tetragonal Zn2GeSiN4 in #82 by PBEsol+D3(BJ) (remark: doubtful: it includes the strain energy of another functional's geometry) -> formation energy per atom -0.64 eV/atom
cubic HfRuRhIn in #216 by HSE06 -> formation energy per atom -0.90 eV/atom
Rb2Cu2HfS4 in C222 by PBEsol -> formation energy per atom -1.10 eV/atom
cubic Mn2OsSi in #216 by OFR2 (remark: not the ground state) -> formation energy per atom -0.33 eV/atom
Ga2AsBi in I-42d by LDA -> formation energy per atom -0.14 eV/atom
Hf2TiNi in P4mm by r2SCAN -> formation energy per atom -0.16 eV/atom
rhombohedral Pb5Se4Te in #160 by PET-OMat-S (machine-learned potential) -> formation energy per atom -0.40 eV/atom
InAl2AsSb2 in P3m1 by MS1 -> formation energy per atom -0.23 eV/atom
monoclinic Ba2Ag5BiSe2S4 in #12 by PET-MAD-S 1.6+D3(BJ) (machine-learned potential) -> formation energy per atom -0.92 eV/atom
cubic NaLuRuH6 in #216 by PBEsol -> formation energy per atom -0.53 eV/atom
cubic Sc3SiC in #221 by PBEsol -> formation energy per atom -0.74 eV/atom
RhB2 in Pmmn by PET-MAD-S 1.6 (machine-learned potential) -> formation energy per atom -0.18 eV/atom